DFT results

HISS predicts that lead incorporated on the hafnium sublattice (Pb_{Hf}) in monoclinic HfO2 in P21/c, monoclinic (net spin moment: 1 μB for charge +1, 0 μB for charge 0) (remark: the host also self-traps holes; such values missed their lab check) has a vertical photoionization energy (hole release from charge +1) of 2.13 eV.

HSE06 gives a carbon–silicon divacancy (V_{C}–V_{Si}) in 4H-SiC (hexagonal C site plus cubic (k) Si site, M(q = -2) = 0 μ_B, M(q = -3) = 1 μ_B) (remark: such energies were too low in their lab check) a vertical photoionization energy (electron release from charge -3) of 0.56 eV and a vertical emission energy if radiative (hole capture at charge -3) of 2.58 eV.

HSE06 predicts that Sn on Si's site next to interstitial Si in diamond cubic Si in Fd-3m (net spin 0 μB at charge +2 and 1 μB at charge +1) (remark: one charge is never the lowest (negative U); such energies were too low in their lab check) has a vertical photoionization energy (electron release from charge +1) of 0.69 eV and a vertical emission energy if radiative (hole capture at charge +1) of 0.45 eV.

HISS gives a vacancy of N in beta-Si3N4 in P63/m (on the N site with 3 Si neighbours at a mean 1.74 Å, net spin 1 μB at charge -2 and 0 μB at charge -3) (remark: a lower electronic state was found; such values missed their lab check) a vertical photoionization energy (electron release from charge -3) of 1.68 eV and a vertical emission energy if radiative (hole capture at charge -3) of 4.94 eV.

DD-r2SCAN predicts that cobalt incorporated on the zirconium sublattice (Co_{Zr}) in m-ZrO2 (net spin moment: 5 μB for charge +2, 4 μB for charge +1) (remark: the same atoms are lower as another defect; the spin is unsure; the host also self-traps holes; such values missed their lab check) has a vertical photoionization energy (hole release from charge +2) of 2.09 eV.

HSE06 predicts that Ir on Al's site in alpha-Al2O3 in R-3c (net spin 1 μB at charge -1 and 2 μB at charge -2) (remark: one charge is never the lowest (negative U); the spin is unsure; such energies were too low in their lab check) has a vertical photoionization energy (electron release from charge -2) of 2.87 eV and a vertical emission energy if radiative (hole capture at charge -2) of 5.24 eV.

DD-r2SCAN predicts that C on O's site in β-Ga2O3 in C2/m (on the O site with 3 Ga neighbours at a mean 1.87 Å, net spin 1 μB at charge +5 and 0 μB at charge +4) (remark: it has rearranged away from the named sites; the same atoms are lower as another defect; an unsure charge correction; the host also self-traps holes; such values missed their lab check) has a vertical photoionization energy (hole release from charge +5) of 3.73 eV.

HSE06 predicts that gold incorporated on the silicon sublattice (Au_{Si}) in α-quartz SiO2 in P3221, trigonal (net magnetization 1 μB (q = -2), 0 μB (q = -3), metastable geometry for q = -2) (remark: an unsure charge correction; such energies were too low in their lab check) has a vertical photoionization energy (electron release from charge -3) of 2.58 eV and a vertical emission energy if radiative (hole capture at charge -3) of 5.24 eV.

HSE06 gives gallium incorporated on the hafnium sublattice (Ga_{Hf}) in HfZrO4 in Pc, monoclinic (net magnetization 2 μB (q = +1), 1 μB (q = 0), metastable geometry for q = +1) (remark: the same atoms are lower as another defect; the host also self-traps holes; such energies were too low in their lab check) a vertical photoionization energy (hole release from charge +1) of 1.72 eV.

r²SCAN gives Pb on Ga's site in wurtzite GaN in P63mc (net spin 1 μB at charge 0 and 0 μB at charge -1) (remark: one charge would lose its carrier to a band; such energies were too low in their lab check) a vertical photoionization energy (electron release from charge -1) of 0.44 eV and a vertical emission energy if radiative (hole capture at charge -1) of 1.92 eV.

HISS gives phosphorus incorporated on the silicon sublattice (P_{Si}) in zircon-type HfSiO4 (net spin moment: 1 μB for charge -2, 0 μB for charge -3) (remark: one charge is never the lowest (negative U); it has rearranged away from the named sites; such values missed their lab check) a vertical photoionization energy (electron release from charge -3) of 3.95 eV and a vertical emission energy if radiative (hole capture at charge -3) of 4.26 eV.

r²SCAN gives Tc on Ga's site in InGaZnO4 in P2/m (with its cations ordered, net spin 2 μB at charge +2 and 3 μB at charge +1) (remark: such energies were too low in their lab check) a vertical photoionization energy (electron release from charge +1) of 1.64 eV and a vertical emission energy if radiative (hole capture at charge +1) of 0.15 eV.